r2SCAN+SOC predicts that trigonal SnGeSi (space group P-3m1) has a density of states within about 0.2 eV of the Fermi energy of 0.022 states/eV per atom. N12 predicts that rhombohedral CdSnS₂ (space group R-3m) (with the lattice vectors of SnHgS₂) has a density of states within about 0.2 eV of the Fermi energy of 0.225 states/eV per atom and a ⟨v_F⟩ of 4.430 10⁵ m/s. MS0 gives Al5P2As2Bi (space group R3m) (-0.5% biaxial strain in the (0001) plane) a density of states within about 0.2 eV of the Fermi energy of 0.045 states/eV per atom. DFT (r2SCAN) gives tetragonal GaInZrY (space group P4mm) a density of states within about 0.2 eV of the Fermi energy of 0.822 states/eV per atom, a directionally averaged bare plasma frequency of 4.226 eV, a basal-plane Drude plasma energy ħω_p of 4.602 eV, a Drude plasma frequency for light polarized along c of 3.350 eV, a bulk resistivity × MFP, directional mean of 13.61 10⁻¹⁶ Ω m² and a ρλ perpendicular to the c-axis of 11.35 10⁻¹⁶ Ω m². HISS predicts that RhAs (space group P63/mmc) (on the lattice of RhSb) has a density of states within about 0.2 eV of the Fermi energy of 0.512 states/eV per atom and a ⟨v_F⟩ of 7.287 10⁵ m/s. DFT (LDA) predicts that tetragonal AlCr₅ (space group P4/mmm) has a density of states within about 0.2 eV of the Fermi energy of 1.377 states/eV per atom and a largest on-site spin moment of 0.000 μB. vdW-DF-cx predicts that tetragonal Nb₄C₃N (space group P4/mmm) (with the lattice vectors of Hf₄C₃N) has a density of states within about 0.2 eV of the Fermi energy of 0.464 states/eV per atom. hybrid DFT (HSE06) gives orthorhombic V₂GeSi₃ (space group Amm2) (with the lattice vectors of W₂GeSi₃) a density of states within about 0.2 eV of the Fermi energy of 0.353 states/eV per atom. DFT-PBEsol predicts that tetragonal GaAu₂AlBa (space group I-4m2) (with the lattice vectors of BaMgAu₂Ga) has a density of states within about 0.2 eV of the Fermi energy of 0.583 states/eV per atom, a directionally averaged bare plasma frequency of 5.132 eV, a basal-plane Drude plasma energy ħω_p of 5.716 eV, a Drude plasma frequency for light polarized along c of 3.697 eV, a bulk resistivity × MFP, directional mean of 12.37 10⁻¹⁶ Ω m² and a ρλ perpendicular to the c-axis of 10.14 10⁻¹⁶ Ω m². hybrid DFT (HSE06) predicts that hexagonal TaGe (space group P-6m2) has a density of states within about 0.2 eV of the Fermi energy of 0.326 states/eV per atom and a ⟨v_F⟩ of 7.914 10⁵ m/s. DFT (LDA) gives Heusler GaMnCo₂ a density of states within about 0.2 eV of the Fermi energy of 0.589 states/eV per atom, a ⟨v_F⟩ of 1.885 10⁵ m/s, a spin polarization ratio near the Fermi energy of 78.67 % and a largest on-site spin moment of 2.563 μB. Experiment gives GaMnCo2 (Fm-3m) an ordered moment of 3 μB (L21, for Mn). hybrid DFT (HSE06) predicts that trigonal Pd₂LaBaP₂ (space group P-3m1) has a density of states within about 0.2 eV of the Fermi energy of 0.210 states/eV per atom.